Computed values

Calculations on Ti₂W in I4/mmm ((001) in-plane biaxial strain of -3%) with DFT (r2SCAN) yield a lowest optical phonon at the zone centre (negative if imaginary) of 184.2 cm⁻¹.

With hybrid DFT (HSE06), we obtain for InGa₅P₃Sb₃ in P3m1 ((112̄0) plane strained biaxially by -3%, remaining dimensions unchanged) a calculated band gap of 0.26 eV.